Simulation summary

* In3AsO7 (C222_1): r²SCAN shifted to the HSE06 gap n(0) 2.01, ε∞ 4.03, 589 nm refractive index 2.06, Δn(λ → ∞) 0.026, birefringence value (Δn) at λ = 589 nm 0.022, E_onset (direct absorption, α = 1/μm) 3.65 eV
* ordered Cs0.5Li0.5LaO2 (Cmcm): DFT (r2SCAN) mean Bader basin volume V_Bader of Cs 32.6 Å3, mean Bader basin volume V_Bader of Li 3.1 Å3, mean Bader basin volume V_Bader of La 19.7 Å3, mean Bader basin volume V_Bader of O 16.8 Å3